First-principles data

DFT (r2SCAN) gives the La2PbO2 (101) surface (I4/mmm) (remark: perhaps lowered by a distortion) a surface energy per unit area of 0.70 J m⁻².
DFT (r2SCAN) predicts that Ru2MgO6 (P42/mnm) has an elongation of the equilibrium morphology of 1.26, a flatness of the Wulff construction of 1, an average surface energy γ_avg of the Wulff particle of 1.279 J m⁻² and a ΔEf (5 nm particle) of -1.420 eV/atom.
DFT (r2SCAN) gives Pt2YLi3 (C2/m) a net magnetization of 0.00 μB/atom.
hybrid DFT (HSE06) predicts that Zn2As2O7 (C2/m) has a computed bandgap of 4.22 eV.
r2SCAN+rVV10 predicts that ruarsite (RuAsS) has an E_f of -0.62 eV/atom.
DFT (r2SCAN) gives Ga2AgMg5 (I4/mcm) a net magnetization of 0.00 μB/atom.
DFT (r2SCAN) gives SnTiCo2 (P4/mmm) a theoretical density of 8.23 g/cc, a decomposition energy (negative if stable) of 163 meV/atom, a cohesive energy per atom of 4.56 eV/atom and a D(EF) of 0.23 per eV per atom. Measurements on SnTiCo2 (AlCu2Mn type, Fm-3m) find a density of 8.49 g/cm³ (X-ray density).
DFT (r2SCAN) predicts that the PdCa4O6 (12-32) surface (R-3c) has a surface energy per unit area of 1.30 J m⁻².